First-principles data

With rev-vdW-DF2, we obtain for Ca2AgIn in Fm-3m a density of states within about 0.2 eV of the Fermi level of 0.666 states/eV per atom and a mean Fermi velocity of 6.357 10⁵ m/s.
With LDA, we obtain for HfCuSi2 in P4/nmm (-1.2% biaxial strain in the (001) plane) a density of states within about 0.2 eV of the Fermi level of 0.371 states/eV per atom.
Calculations on AuZr in #129 with r2SCAN+SOC yield a density of states within about 0.2 eV of the Fermi level of 0.511 states/eV per atom.
With r2SCAN, we obtain for CoRu$_{4}$Mo in #146 a density of states within about 0.2 eV of the Fermi level of 1.173 states/eV per atom.
Measurements on unstrained GaMnGe (Cu2Sb type, P4/nmm) find an ordered moment of 1.66 μB (for Mn, M(I) site). With HSE06, we obtain for GaMnGe in #129 (-2.4% [100] uniaxial strain) a density of states within about 0.2 eV of the Fermi level of 0.216 states/eV per atom, a spin polarisation near the Fermi level of 1.67 % and a largest spin moment on one atom of 3.983 μB.
With r2SCAN+D3(BJ)-ATM, we obtain for Si2CGe in P-4m2 (at 10 GPa) a density of states within about 0.2 eV of the Fermi level of 0.162 states/eV per atom and a mean Fermi velocity of 5.021 10⁵ m/s.
Calculations on Ta$_{2}$Se in #129 (under biaxial strain of +3% in the (001) plane) with vdW-DF yield a density of states within about 0.2 eV of the Fermi level of 0.575 states/eV per atom, an energy relative to the unstrained cell of 29.82 meV/atom and a mean in-plane stress, positive in tension of 7.643 GPa.
Calculations on ordered Mg$_{0.5}$Cd$_{0.5}$Cu in #225 with LDA yield a density of states within about 0.2 eV of the Fermi level of 0.266 states/eV per atom and a mean Fermi velocity of 12.47 10⁵ m/s.